Computed values

V2Cr3 [I4/mmm] by r²SCAN+rVV10 -> mean atomic volume 12 Å³/atom
NbWTi2Si4 [Pmm2] by PBEsol+DMFT -> largest paramagnetic-state d-shell local moment at long times 0.115 μB, largest instantaneous d-shell magnetic moment 1.722 μB, quasi-particle mass in units of the bare band mass 1.099
Hf3Ni2Ga [P4/mmm] by HSE06 hybrid DFT -> mean atomic volume 17 Å³/atom
MgCdSe2 [R3m], -2.4% uniaxial strain along [0001] by HSE06 hybrid DFT -> mean atomic volume 27 Å³/atom